First-principles data

G0W0@ωB97X-D3(BJ)//ωB97X-D3(BJ) predicts that gaseous Al(MeCp)Me (name: methyl(methylcyclopentadienyl)aluminium) (remark: not checked against measurements) has a binding energy of occupied level 1 (counted from the highest, with levels of like energy grouped) of 6.3 eV, a binding energy of occupied level 2 (counted from the highest, with levels of like energy grouped) of 8.7 eV, a binding energy of occupied level 3 (counted from the highest, with levels of like energy grouped) of 9.1 eV, a binding energy of occupied level 4 (counted from the highest, with levels of like energy grouped) of 9.3 eV, a binding energy of occupied level 5 (counted from the highest, with levels of like energy grouped) of 10.4 eV and a binding energy of occupied level 6 (counted from the highest, with levels of like energy grouped) of 11.1 eV.

PBEsol on HSE06 geometries gives an N dangling bond (backed by two Si and one Al) with Se in place of the N (charge 0; 1.4 Å into the amorphous Si3N4 from the interface at the metal face (0001) of Al0.25Ga0.75N; nearest its centre are Se at 0.0 Å, Si at 2.3 Å and Si at 2.3 Å) in a stack of Si3N4 on polar Al0.25Ga0.75N surfaces (remark: atoms' shifts narrowly missed their lab check; one small model of the interface) an initial-state N 1s binding-energy shift caused by the defect (one atom 3.5 Å from the defect's centre) of -0.05 eV.

GGA-PBEsol predicts that N/Ta(100) (single adatom) (remark: not checked against measurements) has an adsorption energy from the free atom (negative if bound) of -8.883 eV.

HSE06 on r2SCAN geometries predicts that the recoil ejection of Al from the surface of AlN(10-10):OH,H (OH on each top Al, H on each top N) (kick along the outward normal to the Al atom, which has 4 Al-N bonds to the surface and lies 3.09 Å below the highest atom, 0.93 nm² cell at 0 K) (remark: not checked against measurements) has a frozen-atom removal energy (to take neutral Al far away with every atom frozen) of 14.02 eV.

HSE gives a Fe_{Pb} center in macedonite (lead(II) titanate) a distance from the Fe atom to its nearest neighbour, O (charge +1) of 1.82 Å, a displacement of the Fe atom from the lattice site (charge +1) of 1.29 Å, a distance from the Fe atom to its nearest neighbour, O (charge 0) of 2.01 Å, a displacement of the Fe atom from the lattice site (charge 0) of 0.91 Å, a distance from the Fe atom to its nearest neighbour, O (charge -2) of 1.99 Å and a displacement of the Fe atom from the lattice site (charge -2) of 1.15 Å.

HSE gives an O vacancy with added N near the interface of amorphous SiO2 on amorphous InGaZnO4 (0.8 Å into the amorphous InGaZnO4 from interface 1) (remark: one site in one model; one charge is only metastable; the glass itself may hold the carrier; includes a wider rearrangement of the stack; an unsure charge correction; this method missed its lab check) a transition level above valence band of amorphous InGaZnO4 (+5/+4) of 3.00 eV.

binary-encounter-Bethe (BEB) theory on G0W0 levels//ωB97X-D3(BJ) predicts that gaseous RuCpCl(CO)2 (name: dicarbonylchloro(cyclopentadienyl)ruthenium) (remark: not checked against measurements) has a total electron-impact ionization cross section at 10 eV of 0.548 Å², a total electron-impact ionization cross section at 12 eV of 2.04 Å², a total electron-impact ionization cross section at 15 eV of 4.79 Å², a total electron-impact ionization cross section at 20 eV of 10.2 Å², a total electron-impact ionization cross section at 30 eV of 18.5 Å² and a total electron-impact ionization cross section at 50 eV of 25.4 Å².

rev-vdW-DF2//r2SCAN+rVV10 predicts that WF6 on the monoclinic ZrO2(-111) facet, hydroxylated with 2.3 terminal and 2.3 bridging OH per nm² and carrying 2.3 H2O per nm² (coverage 0.75 per nm², intact) (remark: not checked against measurements; partly dissociated, with a bond stretched by over 18%; a bond of the surface opens) has an adsorption energy (negative if bound) of -2.06 eV.

harmonic transition-state theory on optB88-vdW//rev-vdW-DF2 predicts that the elementary step Mo(PF3)4* → Mo(PF3)3* + PF3* over Mo/Si-terminated MoSi2(110) (tetragonal phase) (remark: the same calculation in rev-vdW-DF2 missed its lab check on barriers; an earlier saddle may be higher; no saddle was found on the path) has a log10 of the forward rate constant in s⁻¹ (200 °C) of 10.4, a log10 of the forward rate constant in s⁻¹ (300 °C) of 11.0 and a log10 of the forward rate constant in s⁻¹ (400 °C) of 11.5.

harmonic transition-state theory on optB88-vdW//rev-vdW-DF2 predicts that the elementary step W(C6H6)* + * → W* + C6H6* on W(110) (remark: the same calculation in rev-vdW-DF2 missed its lab check on barriers) has a log10 of the backward rate constant in s⁻¹ (300 °C, per site at unit coverages) of 8.7.

BEEF-vdW on rev-vdW-DF2 geometries gives an ordered monolayer of the carboxylic acid C13H26O2 (R-COOH → RCOO* + ½ H2, R = dodecyl) on bare WC(0001), ending in W (4.55 molecules per nm², 1 per cell) (remark: not checked against measurements; a carboxylate has bent over, and binds through its carbon too) a reaction energy per molecule (from the uncoated surface and the gas, negative if favourable) of -2.05 eV.

DD-r2SCAN predicts that the V_{As}–N_{As} complex in zincblende gallium monoarsenide (net spin 0 μB at charge +3 and 1 μB at charge +2) (remark: one charge is never the lowest (negative U)) has a mass-weighted displacement ΔQ between the charge states (+3/+2) of 4.89 amu^½ Å and a largest displacement of an atom between the charge states (+3/+2) of 0.34 Å.

LAK on r2SCAN geometries predicts that an In atom (neighbours O at 2.13, 2.14, 2.14, 2.17 and 2.21 Å; nearest metal In at 3.00 Å; 2.62 Å from the defect) at an O vacancy holding one H (charge 0; as H on metal; the missing O was bonded to 3 In; nearest metals Ga at 2.0 Å, In at 2.3 Å, In at 2.3 Å, In at 2.6 Å and In at 3.7 Å) in amorphous mixed oxide of indium, gallium and zinc in the atomic proportions 4:1:1 (remark: not checked against measurements; a learned potential made the glass; the structure isn't a minimum in HSE06; it may ionize in a larger cell; the isotropic part lacks core polarization; this form is never the stable one in HSE06) has an isotropic ¹¹⁵In hyperfine coupling of 56.0 MHz, a principal ¹¹⁵In hyperfine value (smallest in size) of 45.0 MHz, a principal ¹¹⁵In hyperfine value (middle in size) of 46.0 MHz and a principal ¹¹⁵In hyperfine value (largest in size) of 77.0 MHz.

RPBE predicts that a single Mo adatom on Pt(111) under 1.5% of biaxial compression (remark: not checked against measurements) has a hopping diffusion barrier in the easiest direction of 0.274 eV.

HSE gives a Nb_{Ga} center in hexagonal gallium mononitride (in its lowest form at each charge) (remark: not checked against measurements) a change in formation energy at a hydrostatic volume change of -1.5% (charge 0) of 128 meV, a change in formation energy at a hydrostatic volume change of +1.5% (charge 0) of -124 meV, a change in formation energy at -2% biaxial strain in the (001) plane (charge 0) of 362 meV, a change in formation energy at +2% biaxial strain in the (001) plane (charge 0) of -362 meV, a change in formation energy at -1% strain under uniaxial stress along [100] in the most favourable orientation (charge 0) of 60 meV and a change in formation energy at +1% strain under uniaxial stress along [100] in the most favourable orientation (charge 0) of -64 meV.

HSE06 on r2SCAN geometries gives an O atom (bonded to 3 In and 1 Zn; to 2 In and 2 Zn without the defect; 3.73 Å from the defect) at an O vacancy (charge +2; the missing O was bonded to 1 In, 1 Ga and 1 Zn; nearest metals Ga at 1.8 Å, Zn at 2.1 Å, In at 2.4 Å, Zn at 3.3 Å and In at 3.4 Å) in amorphous mixed oxide of indium, gallium and zinc in the atomic proportions 5:1:3 (remark: such values missed their lab check; a learned potential made the glass) a quadrupole coupling C_Q of ¹⁷O of -1.90 MHz.